First-principles data

formula & symmetry & system & theory & remark & specific surface energy [J/m²] & lab value \\
\hline
ScZnAlO4 & R3m & (11-20) surface, 8.0 Å film & SevenNet-l3i5 (machine-learned potential) & - & 1.10 & - \\
FeNi$_3$B$_4$ (010) surface & Amm2, orthorhombic & 5.7 Å thick layer & DFT-PBEsol & - & 2.97 & - \\
BaNi$_2$PAs (100) surface & I4mm, tetragonal & 4.0 Å thick layer & DFT-PBEsol & - & 0.85 & - \\
InAlSe$_3$ (11$\bar{2}$0) surface & R3c, rhombohedral & 6.6 Å thick layer & PET-OMat-S+D3(BJ) (machine-learned potential) & - & 0.52 & - \\
K$_2$WCl$_6$ (111) surface & Fm$\bar{3}$m, cubic & 17.3 Å thick layer & DFT-PBE & - & 0.06 & - \\
GaAlN2 & P3m1 & (11-20) surface, 6.3 Å film & vdW-DF & doubtful: it includes the strain energy of another functional's geometry & 2.12 & - \\
Sc$_3$Pb (100) surface & I4/mmm, tetragonal & 6.5 Å thick layer & BLYP & - & 0.94 & - \\
NiCuAl$_2$ (110) surface & P4/mmm, tetragonal & 6.2 Å thick layer & SevenNet-0 (machine-learned potential) & - & 1.05 & - \\
LuYOsAg (110) surface & F$\bar{4}$3m, cubic & 9.7 Å thick layer & PET-MAD-S 1.6 (machine-learned potential) & - & 1.37 & - \\
WTa$_2$ (010) surface & Fmmm, orthorhombic & 9.2 Å thick layer & EAM (force field) & - & 2.16 & - \\
Mo (001) surface & - & 6.3 Å thick layer & optB88-vdW & doubtful: it includes the strain energy of another functional's geometry & 3.30 & Mo (Im-3m): mean surface energy 1.96 J/m² (at melting point) \\
α-quartz SiO$_2$ (10$\bar{1}$0) surface & P3$_2$21, trigonal & 11.4 Å thick layer & PBE+D3(BJ) & doubtful: it includes the strain energy of another functional's geometry & 2.61 & surface energy 1 J/m² (quartz, single crystal, (10-10) face) \\
In & Im-3m & (111) surface, 8.8 Å film & WC & doubtful: it includes the strain energy of another functional's geometry & 0.48 & In (I4/mmm): mean surface energy 0.63 J/m² (generally measured just below the melting point) \\
Au$_4$Ag (001) surface & Immm, orthorhombic & 7.4 Å thick layer & PBE+D3(BJ) & doubtful: it includes the strain energy of another functional's geometry & 1.49 & - \\
NaBiS2 & Fdd2 & (100) surface, 10.2 Å film & PBE+D3(BJ) & doubtful: it includes the strain energy of another functional's geometry & 0.70 & - \\
MnP-type NiGe (100) surface & - & 5.3 Å thick layer & DFT (LDA) & - & 2.14 & - \\
NbPt$_2$ (001) surface & Immm, orthorhombic & 16.9 Å thick layer & DFT-PBE & doubtful: it includes the strain energy of another functional's geometry & 2.16 & - \\
TiMoN (110) surface & I4$_1$md, tetragonal & 4.4 Å thick layer & DFT-PBEsol & - & 3.00 & - \\
CoAgAl$_2$ (110) surface & P4/mmm, tetragonal & 8.1 Å thick layer & PET-OMat-S (machine-learned potential) & - & 1.33 & - \\
CsTlP2S6 & Imm2 & (100) surface, 10.6 Å film & DFT-PBEsol & - & 0.10 & - \\
PtPdNi$_2$ (110) surface & Pmmm, orthorhombic & 6.5 Å thick layer & EAM (force field) & - & 1.96 & - \\
GaSb (110) surface & - & 6.6 Å thick layer & DFT-PBE & - & 0.47 & - \\
HfO$_2$ (100) surface & Pca2$_1$, orthorhombic & 10.4 Å thick layer & DFT-PBE & doubtful: it includes the strain energy of another functional's geometry & 1.19 & - \\
Cu3Au-type Ni$_3$In (111) surface & - & 4.3 Å thick layer & RPBE & doubtful: it includes the strain energy of another functional's geometry & 1.25 & - \\